K2DyBiS4 [P2/m, no. 10] by r²SCAN+rVV10 -> conduction-band density-of-states effective mass 0.67 m_0, CB effective density of states at room temperature 1.4e+19 per cm³, energy separation to the next conduction band 0.35 eV, hole mass 1.1 m_0, m*_DOS,h 2.3 m_0, hole effective density of states (Nv) at room temperature 8.9e+19 per cm³
Ba4In2Se2S5 [P4/mbm] by r²SCAN+rVV10 -> conduction-band density-of-states effective mass 0.40 m_0, CB effective density of states at room temperature 6.4e+18 per cm³, energy separation to the next conduction band 0.23 eV, hole mass 1.5 m_0, m*_DOS,h 7.8 m_0, hole effective density of states (Nv) at room temperature 5.5e+20 per cm³
Cs2AgCuCl4 [Fddd, no. 70] by r²SCAN+rVV10 -> conduction-band density-of-states effective mass 0.44 m_0, CB effective density of states at room temperature 7.2e+18 per cm³, energy separation to the next conduction band 0.72 eV, hole mass 26 m_0, m*_DOS,h 21 m_0, hole effective density of states (Nv) at room temperature 2.4e+21 per cm³
Rb2InGaBr6 [Fm-3m, no. 225] by r²SCAN+rVV10 -> conduction-band density-of-states effective mass 0.65 m_0, CB effective density of states at room temperature 1.3e+19 per cm³, energy separation to the next conduction band 3.54 eV, hole mass 0.52 m_0, m*_DOS,h 3.9 m_0, hole effective density of states (Nv) at room temperature 1.9e+20 per cm³
C8H20N2O4 [P-1, no. 2] by r²SCAN+rVV10 -> conduction-band density-of-states effective mass 11 m_0, CB effective density of states at room temperature 8.7e+20 per cm³, energy separation to the next conduction band 0.00 eV, hole mass 35 m_0, m*_DOS,h 18 m_0, hole effective density of states (Nv) at room temperature 2e+21 per cm³
lithium tartrate [C2221, no. 20] by r²SCAN+rVV10 -> conduction-band density-of-states effective mass 5.5 m_0, CB effective density of states at room temperature 3.2e+20 per cm³, energy separation to the next conduction band 0.19 eV, hole mass 13 m_0, m*_DOS,h 15 m_0, hole effective density of states (Nv) at room temperature 1.4e+21 per cm³
pentacene [P21, no. 4] by r²SCAN+rVV10 -> conduction-band density-of-states effective mass 3.9 m_0, CB effective density of states at room temperature 1.9e+20 per cm³, energy separation to the next conduction band 0.00 eV, hole mass 2.0 m_0, m*_DOS,h 2.1 m_0, hole effective density of states (Nv) at room temperature 7.7e+19 per cm³
LiTlMgF6 [P42nm, no. 102] by r²SCAN -> conduction-band density-of-states effective mass 0.74 m_0, CB effective density of states at room temperature 1.6e+19 per cm³, energy separation to the next conduction band 0.74 eV, hole mass 2.8 m_0, m*_DOS,h 12 m_0, hole effective density of states (Nv) at room temperature 1.1e+21 per cm³